Formula	System	Method	Remark	ICOHP(Br-Zr), mean for added Br bonded to 2 Zr [eV]	Average Br–Zr ICOBI of added Br atoms coordinated to 2 Zr
structurally rearranged, initially clean (001) face of monoclinic ZrO2 with 0.9 oxygen atoms per square nanometer each replaced by 2 Br	1.07 nm² supercell	r2SCAN+rVV10	from a provisional projection	-2.80	0.47